Computed values

Within r²SCAN with HSE06 band edges, Pb substituting for Ga (Pb_Ga) in ordered Ga0.125Al0.875N (Cm) (an ordered alloy, in the growth that favours it most, with chemical potentials relative to the elements of 0 eV for Pb and -0.27 eV for Ga) (remark: not checked against measurements) is found to have a formation energy E_f of the defect with charge +1 for a Fermi level at the top of the valence band of 1.64 eV, a formation energy E_f of the defect with charge 0 for a Fermi level at the top of the valence band of 5.06 eV, a formation energy E_f of the defect with charge -1 for a Fermi level at the top of the valence band of 8.80 eV, a formation energy E_f of the defect with charge -2 for a Fermi level at the top of the valence band of 14.64 eV and a formation energy (EF = Eg/2) of 4.25 eV.
Ru substituting for Ba (Ru_Ba) in tetragonal BaO3Ti (with the pure elements as reservoirs) was studied in hybrid DFT (HSE06) (remark: the perfect host is probably unstable at 0 K; a hybrid suits this metal reservoir poorly; not checked against measurements), where its formation energy E_f of the defect with charge +4 for a Fermi level at the top of the valence band equals 0.48 eV.
Sc on Ge's site in α-quartz GeO2 (P3121) (with the pure elements as reservoirs) was studied in hybrid DFT (HSE06) (remark: not converged with the cell's size; a hybrid suits this metal reservoir poorly; not checked against measurements), where its formation energy E_f of the defect with charge +3 for a Fermi level at the top of the valence band equals -5.90 eV.
Within r²SCAN+rVV10 with HSE06 band edges + a hydrogenic model with r²SCAN's band mass, Al substituting for Pb (Al_Pb) in rock-salt PbS (in the growth that favours it most, with chemical potentials relative to the elements of -1.29 eV for Al and 0 eV for Pb) (remark: not checked against measurements) is found to have a formation energy E_f of the defect with charge 0 for a Fermi level at the top of the valence band of 1.08 eV.
Within r²SCAN+rVV10 with HSE06 band edges, Er substituting for Cd (Er_Cd) in ordered Mg0.75Cd0.25Te (P-43m) (an ordered alloy, with chemical potentials relative to the elements of 0 eV for Er and 0 eV for Cd) (remark: the guest's 4f shell is frozen; not checked against measurements) is found to have a formation energy E_f of the defect with charge +1 for a Fermi level at the top of the valence band of -2.94 eV, a formation energy E_f of the defect with charge -1 for a Fermi level at the top of the valence band of 2.80 eV and a formation energy (EF = Eg/2) of -1.57 eV.
Be substituting for Pb (Be_Pb) in macedonite (O3PbTi) (in the growth that favours it most, with chemical potentials relative to the elements of -3.26 eV for Be and 0 eV for Pb) was studied in r²SCAN with HSE06 band edges (remark: not checked against measurements), where its formation energy E_f of the defect with charge +2 for a Fermi level at the top of the valence band equals 2.70 eV, its formation energy E_f of the defect with charge 0 for a Fermi level at the top of the valence band equals 1.78 eV and its formation energy (EF = Eg/2) equals 1.78 eV.
Within r²SCAN with HSE06 band edges, O on F's site in rutile MgF2 (P42/mnm) (in the growth that favours it most, with chemical potentials relative to the elements of -1.1 eV for O and -3.34 eV for F) (remark: an unsure finite-size correction; not checked against measurements) is found to have a formation energy E_f of the defect with charge +3 for a Fermi level at the top of the valence band of 0.27 eV and a formation energy E_f of the defect with charge +2 for a Fermi level at the top of the valence band of 0.34 eV.
Within r²SCAN with HSE06 band edges, Zn substituting for Si (Zn_Si) in CN4Si2 (Aea2) (with chemical potentials relative to the elements of -0.88 eV for Zn and -2.98 eV for Si) (remark: the host itself is unstable; the chemical potentials are unsure; not checked against measurements) is found to have a formation energy E_f of the defect with charge -2 for a Fermi level at the top of the valence band of 7.46 eV and a formation energy (EF = Eg/2) of 1.69 eV.
A Mo interstitial defect (Mo_i) in rhombohedral Bi2Te3 (R-3m) (in the growth that favours it most, with chemical potentials relative to the elements of -0.08 eV for Mo) was studied in r²SCAN+rVV10 with HSE06 band edges (remark: a lower state may be missing; not checked against measurements), where its formation energy E_f of the defect with charge +3 for a Fermi level at the top of the valence band equals 0.39 eV, its formation energy E_f of the defect with charge +2 for a Fermi level at the top of the valence band equals 1.20 eV, its formation energy E_f of the defect with charge +1 for a Fermi level at the top of the valence band equals 1.93 eV, its formation energy E_f of the defect with charge -2 for a Fermi level at the top of the valence band equals 5.00 eV and its formation energy (EF = Eg/2) equals 1.66 eV.
Within r²SCAN with HSE06 band edges, Gd substituting for Al (Gd_Al) in ordered Ga0.25Al0.75P (P-43m) (an ordered alloy, in the growth that favours it most, with chemical potentials relative to the elements of -2.64 eV for Gd and -0.44 eV for Al) (remark: the defect may not keep this charge in a larger cell; the guest's 4f shell is frozen; not checked against measurements) is found to have a formation energy E_f of the defect with charge +1 for a Fermi level at the top of the valence band of 2.79 eV and a formation energy E_f of the defect with charge -1 for a Fermi level at the top of the valence band of 5.17 eV.
Within r²SCAN with HSE06 band edges, interstitial Ta in wurtzite AlN (P63mc) (in the growth that favours it most, with chemical potentials relative to the elements of -0.18 eV for Ta) (remark: a lower state may be missing; not checked against measurements) is found to have a formation energy E_f of the defect with charge -2 for a Fermi level at the top of the valence band of 23.04 eV and a formation energy E_f of the defect with charge -3 for a Fermi level at the top of the valence band of 29.21 eV.
Bi substituting for W (Bi_W) in O3W (P21/c) (in the growth that favours it most, with chemical potentials relative to the elements of -2.05 eV for Bi and -5.96 eV for W) was studied in r²SCAN with HSE06 band edges (remark: not checked against measurements), where its formation energy E_f of the defect with charge +3 for a Fermi level at the top of the valence band equals 1.72 eV, its formation energy E_f of the defect with charge +2 for a Fermi level at the top of the valence band equals 2.88 eV, its formation energy E_f of the defect with charge +1 for a Fermi level at the top of the valence band equals 3.68 eV, its formation energy E_f of the defect with charge -1 for a Fermi level at the top of the valence band equals 5.61 eV, its formation energy E_f of the defect with charge -2 for a Fermi level at the top of the valence band equals 8.04 eV and its formation energy E_f of the defect with charge -3 for a Fermi level at the top of the valence band equals 10.17 eV.
Mg substituting for Al (Mg_Al) in rhombohedral AlLaO3 (in the growth that favours it most, with chemical potentials relative to the elements of -4.85 eV for Mg and -7.22 eV for Al) was studied in r²SCAN with HSE06 band edges (remark: not checked against measurements), where its formation energy E_f of the defect with charge +1 for a Fermi level at the top of the valence band equals 1.71 eV, its formation energy E_f of the defect with charge -1 for a Fermi level at the top of the valence band equals 2.20 eV and its formation energy (EF = Eg/2) equals -0.46 eV.
Within r²SCAN+rVV10 with HSE06 band edges, interstitial Mn in GeAsSe (Pnna) (in the growth that favours it most, with chemical potentials relative to the elements of -1.49 eV for Mn) (remark: a lower state may be missing; not checked against measurements) is found to have a formation energy E_f of the defect with charge +2 for a Fermi level at the top of the valence band of -0.55 eV, a formation energy E_f of the defect with charge +1 for a Fermi level at the top of the valence band of 0.97 eV, a formation energy E_f of the defect with charge 0 for a Fermi level at the top of the valence band of 2.51 eV, a formation energy E_f of the defect with charge -1 for a Fermi level at the top of the valence band of 4.51 eV, a formation energy E_f of the defect with charge -2 for a Fermi level at the top of the valence band of 6.59 eV and a formation energy E_f of the defect with charge -3 for a Fermi level at the top of the valence band of 8.70 eV.
Vanadium (V, which isn't a vacancy) on Zn's site in MgZnSe2 (P-4m2) (an ordered alloy, in the growth that favours it most, with chemical potentials relative to the elements of -1.16 eV for V and -0.67 eV for Zn) was studied in r²SCAN+rVV10 with HSE06 band edges (remark: not checked against measurements), where its formation energy E_f of the defect with charge +2 for a Fermi level at the top of the valence band equals -0.45 eV, its formation energy E_f of the defect with charge +1 for a Fermi level at the top of the valence band equals -0.48 eV, its formation energy E_f of the defect with charge 0 for a Fermi level at the top of the valence band equals 1.22 eV, its formation energy E_f of the defect with charge -1 for a Fermi level at the top of the valence band equals 4.57 eV and its formation energy (EF = Eg/2) equals 0.99 eV.
Within r²SCAN with HSE06 band edges, a Pt interstitial defect (Pt_i) in zinc-blende AlP (F-43m) (in the growth that favours it most, with chemical potentials relative to the elements of -1.29 eV for Pt) (remark: a lower state may be missing; not checked against measurements) is found to have a formation energy E_f of the defect with charge +2 for a Fermi level at the top of the valence band of 1.83 eV, a formation energy E_f of the defect with charge +1 for a Fermi level at the top of the valence band of 2.03 eV, a formation energy E_f of the defect with charge 0 for a Fermi level at the top of the valence band of 2.66 eV, a formation energy E_f of the defect with charge -1 for a Fermi level at the top of the valence band of 5.50 eV and a formation energy (EF = Eg/2) of 2.66 eV.
Within r²SCAN with HSE06 band edges, Hf substituting for In (Hf_In) in ordered In0.5Al0.5P (P-4m2) (in the growth that favours it most, with chemical potentials relative to the elements of -2.71 eV for Hf and -0.6 eV for In) (remark: the defect may not keep this charge in a larger cell; not checked against measurements) is found to have a formation energy E_f of the defect with charge -1 for a Fermi level at the top of the valence band of 5.00 eV and a formation energy E_f of the defect with charge -2 for a Fermi level at the top of the valence band of 7.75 eV.
Within r²SCAN with HSE06 band edges, an Ag interstitial defect (Ag_i) in c-BN (in the growth that favours it most, with chemical potentials relative to the elements of 0 eV for Ag) (remark: a lower state may be missing; not converged with the cell's size; not checked against measurements) is found to have a formation energy E_f of the defect with charge 0 for a Fermi level at the top of the valence band of 19.98 eV and a formation energy E_f of the defect with charge -2 for a Fermi level at the top of the valence band of 28.95 eV.
Within r²SCAN with HSE06 band edges, W substituting for Zn (W_Zn) in zinc-blende SZn (in the growth that favours it most, with chemical potentials relative to the elements of 0 eV for W and -0.61 eV for Zn) (remark: an unsure finite-size correction; not checked against measurements) is found to have a formation energy E_f of the defect with charge +3 for a Fermi level at the top of the valence band of 0.14 eV.
Sc substituting for Be (Sc_Be) in α-BeO (with the pure elements as reservoirs) was studied in hybrid DFT (HSE06) (remark: an unsure finite-size correction; a hybrid suits this metal reservoir poorly; not checked against measurements), where its formation energy E_f of the defect with charge -5 for a Fermi level at the top of the valence band equals 48.91 eV.
Within r²SCAN with HSE06 band edges, Ag substituting for Ga (Ag_Ga) in luzonite Ga0.75Al0.25As (P-43m) (an ordered alloy, in the growth that favours it most, with chemical potentials relative to the elements of 0 eV for Ag and -0.9 eV for Ga) (remark: the defect may not keep this charge in a larger cell; not checked against measurements) is found to have a formation energy E_f of the defect with charge +2 for a Fermi level at the top of the valence band of 2.67 eV and a formation energy E_f of the defect with charge +1 for a Fermi level at the top of the valence band of 2.01 eV.
Within r²SCAN+rVV10 with HSE06 band edges, H substituting for S (H_S) in stibnite S3Sb2 (on the 4c site with 3 Sb neighbours at a mean 2.75 Å, in the growth that favours it most, with chemical potentials relative to the elements of -0.71 eV for H and -0.53 eV for S) (remark: not checked against measurements) is found to have a formation energy E_f of the defect with charge +1 for a Fermi level at the top of the valence band of 0.55 eV, a formation energy E_f of the defect with charge 0 for a Fermi level at the top of the valence band of 1.89 eV, a formation energy E_f of the defect with charge -1 for a Fermi level at the top of the valence band of 3.06 eV and a formation energy (EF = Eg/2) of 1.46 eV.
Rh on Zn's site in Zn4SeS3 (P-43m) (an ordered alloy, in the growth that favours it most, with chemical potentials relative to the elements of -0.14 eV for Rh and -0.94 eV for Zn) was studied in r²SCAN with HSE06 band edges (remark: the defect may not keep this charge in a larger cell; an unsure finite-size correction; not checked against measurements), where its formation energy E_f of the defect with charge +3 for a Fermi level at the top of the valence band equals 1.33 eV.
B substituting for Mo (B_Mo) in α-MoO3 (Pnma) (with the pure elements as reservoirs) was studied in hybrid DFT (HSE06) (remark: a hybrid suits this metal reservoir poorly; not checked against measurements), where its formation energy E_f of the defect with charge -3 for a Fermi level at the top of the valence band equals 12.17 eV.